Calculated properties

According to DFT-HSE06, In$_2$SbTe in P4/mmm, No. 123 has an electronic density of states near the Fermi level (within about 0.2 eV) of 0.288 states/eV per atom, a ⟨v$_F$⟩ of 10.65 10⁵ m/s, a Hill-averaged shear modulus G$_H$ of 26.37 GPa, a Hill Young's modulus E$_H$ of 67.82 GPa, an elastic tensor component C$_{11}$ of 82.12 GPa and an elastic tensor component C$_{12}$ of 51.39 GPa.

At the DFT-PBEsol level, Nb$_3$CoAl$_3$Ga$_2$ in P$\bar{6}$2m, No. 189 (at the lattice parameters of Nb$_3$CoAl$_3$Si$_2$) shows an electronic density of states near the Fermi level (within about 0.2 eV) of 0.950 states/eV per atom, a spin polarization near the Fermi level of -8.36 % and a largest local magnetic moment (spin contribution) of 0.362 μB.

At the HISS+SOC level, Ta$_2$NbCN$_2$ in Pm, No. 6 (shear strain of +1.5% between the [100] and [010] directions) shows an electronic density of states near the Fermi level (within about 0.2 eV) of 0.162 states/eV per atom, an E$_{strain}$ of 1.417 meV/atom and a shear stress component of 2.626 GPa.

According to DFT-HSE06, BaCu$_2$P$_2$ in I4/mmm, No. 139 has an electronic density of states near the Fermi level (within about 0.2 eV) of 0.410 states/eV per atom.

At the AM05 level, NiPtCuAl in Pmmm, No. 47 (at the lattice parameters of AgPtCuAl) shows an electronic density of states near the Fermi level (within about 0.2 eV) of 0.294 states/eV per atom, a ⟨v$_F$⟩ of 4.161 10⁵ m/s and a largest local magnetic moment (spin contribution) of 0.000 μB.

According to DFT-PBEsol, CoCuAl$_2$ in Pmc2$_1$, No. 26 has an electronic density of states near the Fermi level (within about 0.2 eV) of 0.434 states/eV per atom, a Hill-averaged shear modulus G$_H$ of 59.06 GPa, a Hill Young's modulus E$_H$ of 156.0 GPa, a VRH Poisson's ratio of 0.321, a polycrystalline longitudinal elastic wave velocity v$_l$ of 6.134 km/s and a transverse elastic wave velocity in the polycrystal of 3.151 km/s.

At the PBEsol+SOC level, BaLaAg$_2$Sn$_2$ in P$\bar{3}$m1, No. 164 shows an electronic density of states near the Fermi level (within about 0.2 eV) of 0.403 states/eV per atom.

At the DFT-r2SCAN level, Hf$_2$InN in R$\bar{3}$m, No. 166 shows an electronic density of states near the Fermi level (within about 0.2 eV) of 0.356 states/eV per atom and a ⟨v$_F$⟩ of 4.840 10⁵ m/s.

According to DFT-PBEsol, D022 TaAl$_3$ in I4/mmm, No. 139 ((001) plane strained biaxially by +2%, remaining dimensions unchanged) has an electronic density of states near the Fermi level (within about 0.2 eV) of 0.180 states/eV per atom, a ⟨v$_F$⟩ of 3.146 10⁵ m/s, an E$_{strain}$ of 13.32 meV/atom and a direction-averaged in-plane stress σ$_{ip}$ (positive for tension) of 6.517 GPa.

According to revTPSS, V$_4$CN$_3$ in Cmm2, No. 35 (at the lattice parameters of Ta$_4$CN$_3$) has an electronic density of states near the Fermi level (within about 0.2 eV) of 0.777 states/eV per atom.

According to DFT-HSE06, orthorhombic CrB has an electronic density of states near the Fermi level (within about 0.2 eV) of 0.378 states/eV per atom and a ⟨v$_F$⟩ of 5.442 10⁵ m/s.

At the DFT-PBEsol level, Sc$_3$As$_2$S in P$\bar{3}$m1, No. 164 ((0001) in-plane biaxial strain of +3.6%) shows an electronic density of states near the Fermi level (within about 0.2 eV) of 0.330 states/eV per atom, an E$_{strain}$ of 24.45 meV/atom and a direction-averaged in-plane stress σ$_{ip}$ (positive for tension) of 5.525 GPa.

According to DFT-HSE06, Ta$_3$W$_2$N$_5$ in P$\bar{6}$m2, No. 187 (at the lattice parameters of Ta$_3$Nb$_2$N$_5$) has an electronic density of states near the Fermi level (within about 0.2 eV) of 0.279 states/eV per atom.

According to HSEsol, Ti$_4$C$_2$PS in P$\bar{6}$m2, No. 187 has an electronic density of states near the Fermi level (within about 0.2 eV) of 0.321 states/eV per atom.

At the DFT-HSE06 level, β1-Cu$_3$Al (ε_[001] = +2%, uniaxial) shows an electronic density of states near the Fermi level (within about 0.2 eV) of 0.222 states/eV per atom and a ⟨v$_F$⟩ of 14.37 10⁵ m/s.

According to TASK, Sc$_3$CoAu$_2$ in P4/mmm, No. 123 (at the lattice parameters of Sc$_3$CoPd$_2$) has an electronic density of states near the Fermi level (within about 0.2 eV) of 0.573 states/eV per atom.

According to r2SCAN+SOC, Ta$_4$Au in I4/m, No. 87 has an electronic density of states near the Fermi level (within about 0.2 eV) of 0.849 states/eV per atom.

At the DFT-PBEsol level, GeSiC in P3m1 (-3% uniaxial strain along [0001], other dimensions held) shows an electronic density of states near the Fermi level (within about 0.2 eV) of 0.193 states/eV per atom, an E$_{strain}$ of 12.34 meV/atom and an axial stress under uniaxial loading (tensile positive) of -9.761 GPa.

At the TASK level, CrSnO2 in P63/mmc (+1.5% biaxial strain in the (11-20) plane) shows an electronic density of states near the Fermi level (within about 0.2 eV) of 0.095 states/eV per atom, a spin polarization near the Fermi level of 7.02 % and a largest local magnetic moment (spin contribution) of 3.154 μB.

At the DFT-PBEsol level, YRhCuSi$_2$ in I$\bar{4}$m2, No. 119 (at the lattice parameters of YAuCuSi$_2$) shows an electronic density of states near the Fermi level (within about 0.2 eV) of 0.629 states/eV per atom, a ħω_p (directional average) of 4.681 eV, an in-plane Drude plasma frequency of 4.090 eV, an ω$_p$ ∥ c of 5.682 eV, a ρ × λ (directional average) of 11.03 10⁻¹⁶ Ω m² and a basal-plane ρλ of 13.74 10⁻¹⁶ Ω m².

At the r2SCAN+rVV10 level, Ti$_4$NiAg in Cmmm, No. 65 shows an electronic density of states near the Fermi level (within about 0.2 eV) of 0.658 states/eV per atom.

According to rev-vdW-DF2, In$_3$GaP$_2$Sb$_2$ in R3m, No. 160 has an electronic density of states near the Fermi level (within about 0.2 eV) of 0.048 states/eV per atom.

At the HSEsol+SOC level, Sc$_2$Zr$_3$N$_4$ in P$\bar{3}$m1, No. 164 (remark: doubtful) shows an electronic density of states near the Fermi level (within about 0.2 eV) of 0.286 states/eV per atom.

According to v2-sregTM, InBiO$_2$ in P6$_3$/mmc, No. 194 has an electronic density of states near the Fermi level (within about 0.2 eV) of 0.141 states/eV per atom.

According to r2SCAN+SOC, HfWTi$_2$C$_4$ in Pmmm, No. 47 has an electronic density of states near the Fermi level (within about 0.2 eV) of 0.319 states/eV per atom.

According to DFT-PBEsol, ZrRuPdGa in F$\bar{4}$3m, No. 216 has an electronic density of states near the Fermi level (within about 0.2 eV) of 0.678 states/eV per atom, a ⟨v$_F$⟩ of 3.840 10⁵ m/s, a ħω_p (directional average) of 4.394 eV and a ρ × λ (directional average) of 10.63 10⁻¹⁶ Ω m².

At the WC level, HfGaGe in Imma, No. 74 shows an electronic density of states near the Fermi level (within about 0.2 eV) of 0.522 states/eV per atom.

According to MS0, Pt$_5$Ag$_3$ in R$\bar{3}$m, No. 166 (at the lattice parameters of Pt$_5$Pd$_3$) has an electronic density of states near the Fermi level (within about 0.2 eV) of 0.681 states/eV per atom.

According to rMS-RPBEl, IrAl in Pm has an electronic density of states near the Fermi level (within about 0.2 eV) of 0.390 states/eV per atom.

According to DFT-PBEsol, WTaAl$_2$ in Cmmm, No. 65 has an electronic density of states near the Fermi level (within about 0.2 eV) of 0.603 states/eV per atom and a ⟨v$_F$⟩ of 5.358 10⁵ m/s.

At the WC level, ZrAlC in P4/nmm, No. 129 shows an electronic density of states near the Fermi level (within about 0.2 eV) of 0.324 states/eV per atom.

At the DFT-HSE06 level, W2MoSi in P42/mmc (on the lattice of V2MoSi) shows an electronic density of states near the Fermi level (within about 0.2 eV) of 0.290 states/eV per atom.